At the r2SCAN level, BaIrSnGe [P4/nmm] shows a Ba 5d PDOS at E_F (states/eV/Ba atom) of 0.31, an Ir 5d PDOS at E_F (states/eV/Ir atom) of 0.17, a Sn 5s PDOS at E_F (states/eV/Sn atom) of 0.055, a Sn 5p PDOS at E_F (states/eV/Sn atom) of 0.68, a Ge 4s PDOS at E_F (states/eV/Ge atom) of 0.007 and a Ge 4p PDOS at E_F (states/eV/Ge atom) of 0.19.

According to r²SCAN+rVV10, the barium silver gallium selenide BaAg2GaSe4 [I222, no. 23] has an Ag 4d PDOS at E_F (states/eV/Ag atom) of 0.30, a Ba 5d PDOS at E_F (states/eV/Ba atom) of 0.064, a Ga 4s PDOS at E_F (states/eV/Ga atom) of 0.004, a Ga 4p PDOS at E_F (states/eV/Ga atom) of 0.047 and a Se 4p PDOS at E_F (states/eV/Se atom) of 0.55.

According to r2SCAN, the scandium iridium antimonide ScIrSb [Pnma, no. 62] has a Sc 3d PDOS at E_F (states/eV/Sc atom) of 0.53, an Ir 5d PDOS at E_F (states/eV/Ir atom) of 0.32, a Sb 5s PDOS at E_F (states/eV/Sb atom) of 0.021 and a Sb 5p PDOS at E_F (states/eV/Sb atom) of 0.24.

At the r2SCAN level, SrCu2Si [Cmcm] shows a Sr 4d PDOS at E_F (states/eV/Sr atom) of 0.50, a Cu 3d PDOS at E_F (states/eV/Cu atom) of 0.13 and a Si 3p PDOS at E_F (states/eV/Si atom) of 0.66.